Relaxed structures from a DFT study of the etch step (*O)2SiF2 + HCl(g) → (*O)SiClF2 + *OH (HCl breaking the Si-O back bond; once the site has reacted with 1 HF) on α-cristobalite SiO2(101) with 4.9 NH2 per nm²

They can include metastable forms, forms that only their symmetry keeps from distorting, and reference structures, such as a clean host or a free molecule. Many lattices were held, and may come from another functional. Learned potentials proposed many of the starting structures, and made any amorphous part.

A slab (2 F, 23 H, 7 N, 56 O and 32 Si atoms), relaxed in r2SCAN+rVV10 with the first 40 atoms held:
120
Lattice="12.8567 0 0 -2.0524 12.6918 0 0 0 22.5" pbc="T T F"
H 7.08 2.814 6
H 3.353 5.987 6
H -0.375 9.16 6
H 8.755 12.333 6
H 1.73 0.184 6.474
H 10.859 3.357 6.474
H 7.132 6.53 6.474
H 3.405 9.703 6.474
O 5.86 1.102 7.332
O 2.133 4.275 7.332
O 11.262 7.448 7.332
O 7.535 10.621 7.332
Si 6.589 2.542 7.355
Si 2.862 5.715 7.355
Si -0.866 8.888 7.355
Si 8.264 12.061 7.355
Si 2.254 0.295 7.843
O 9.267 0.518 7.774
Si 11.383 3.467 7.843
O 5.539 3.691 7.774
Si 7.656 6.64 7.843
O 1.812 6.864 7.774
Si 3.929 9.813 7.843
O 10.941 10.037 7.774
O 0 2.816 7.898
O 9.129 5.989 7.898
O 5.402 9.162 7.898
O 1.675 12.335 7.898
Si 5.232 0.017 8.345
O 2.383 1.84 8.29
Si 1.505 3.19 8.345
O 11.512 5.013 8.29
Si 10.634 6.363 8.345
O 7.785 8.186 8.29
Si 6.907 9.536 8.345
O 4.058 11.358 8.29
O 7.806 2.577 8.414
O 4.078 5.75 8.414
O 0.351 8.923 8.414
O 9.481 12.096 8.414
Si 9.104 1.719 8.85
O 10.408 2.673 8.866
Si 5.377 4.892 8.851
O 6.682 5.845 8.866
Si 1.648 8.065 8.853
O 2.956 9.024 8.875
Si 10.779 11.239 8.851
O -0.77 12.191 8.866
O 5.276 0.649 9.832
O 1.54 3.821 9.825
O 10.669 6.997 9.825
O 6.918 10.155 9.833
O 8.896 1.141 10.343
O 5.171 4.311 10.344
O 10.574 10.676 10.349
O 1.444 7.504 10.354
Si 4.643 0.408 11.294
O 0.115 2.176 11.307
Si 0.917 3.581 11.291
O 9.244 5.38 11.328
Si 10.06 6.778 11.3
O 5.716 8.301 11.272
Si 6.338 9.803 11.298
H 4.292 10.682 11.329
O 2.001 11.593 11.319
O 3.504 1.51 11.603
O -0.092 4.794 11.626
O 9.058 7.996 11.635
O 5.155 10.835 11.735
Si 9.476 1.341 11.837
Si -1.7 10.861 11.849
O 7.223 3.771 11.949
Si 5.732 4.387 11.86
O 3.503 6.993 11.935
Si 2.027 7.641 11.858
O -0.205 10.258 11.925
O 10.923 0.652 11.985
O 9.626 2.904 12.232
O 2.159 9.191 12.319
O -1.6 12.413 12.291
O 5.806 0.598 12.398
Si 12.441 1.086 12.384
O 2.112 3.576 12.381
Si 8.727 4.248 12.365
O 5.811 5.907 12.405
O 11.263 6.781 12.38
Si 5.034 7.323 12.374
O 7.523 9.959 12.379
Si 1.31 10.573 12.403
Si 3.384 2.649 12.772
O 4.742 3.532 12.808
Si -0.288 5.91 12.791
Si 8.853 9.118 12.796
O 8.462 0.609 12.867
O 1.031 6.855 12.864
O 10.165 10.071 12.859
Si 6.986 0.509 13.457
N -0.205 1.755 13.937
N 8.911 4.873 13.939
N 5.219 8.055 13.907
H 4.982 9.038 13.983
N 1.378 11.175 13.986
H -0.387 2.749 14.064
H 8.714 5.861 14.083
H 1.111 12.143 14.144
N 3.156 1.926 14.292
N -0.54 5.158 14.299
N 8.615 8.385 14.313
F 4.79 11.908 14.356
F 6.795 1.707 14.482
H 2.212 10.969 14.519
H 2.193 1.851 14.604
H 11.342 5.057 14.567
H 7.648 8.293 14.605
H 12.31 1.233 14.733
H 8.54 4.33 14.708
H 4.858 7.557 14.71
H 3.785 2.159 15.046
H 0.03 5.436 15.084
H 9.214 8.642 15.083
